Ni₆O₇ (P1̄) by DFT-r2SCAN → energy of formation -1.10 eV/atom
Ba₈CdF₃₂Ni₇ (P1) by r2SCAN+U → energy of formation -3.27 eV/atom
calcium pyrotantalate (Ca₂Ta₂O₇) (P2₁) by DFT-r2SCAN → energy of formation -3.33 eV/atom
Ge₄Y₂Zr₃ (Pnma) by r2SCAN+rVV10 → energy of formation -1.00 eV/atom